With HSE06 (with PBE's spin-orbit coupling added), we obtain for PbCO$_{3}$ [R3m] (gap: HSE06, wavelength: 589, thickness: 500) a calculated difference between the minimum direct and fundamental band gaps including spin–orbit coupling of 0.08 eV.